Q: What does r²SCAN give for ScTiCu4ZnAl in P4/mmm (remark: metallic, and in good metals electrons carry most of the heat)?
A: The electronic thermal conductivity by Wiedemann Franz at 300 K is 39 W/(m K), the bulk over shear modulus is 2.18, the longitudinal sound speed is 5.61 km/s, the transverse sound speed is 2.99 km/s, the mean sound speed is 3.34 km/s, the Debye temperature is 414 K and the minimum lattice thermal conductivity is 1.1 W/(m K).

Task: estimate the r²SCAN result for monoclinic CuPdSr2 in P21/m, No. 11 (remark: metallic, and in good metals electrons carry most of the heat).
Answer: electronic thermal conductivity by Wiedemann Franz at 300 K 55 W/(m K), bulk over shear modulus 1.86, longitudinal sound speed 3.42 km/s, transverse sound speed 1.91 km/s, mean sound speed 2.13 km/s, Debye temperature 209 K and minimum lattice thermal conductivity 0.44 W/(m K)